Calculated properties

RPBE ΔSCF on r2SCAN+rVV10 geometries predicts that a C atom (bonded to 3 H and C; C-C 1.49 Å; one of 4 alike) of intact adsorbed Ir(acac)3 on pristine Ir(111) (adsorbed at a surface density of 0.63 × 10¹⁴ per cm²) (remark: not checked against measurements) has a core-level C 1s binding-energy shift (relative to C bonded to 3 H and C in gaseous Ir(acac)3, after adding the adsorbate-free surface's work function) of -0.09 eV.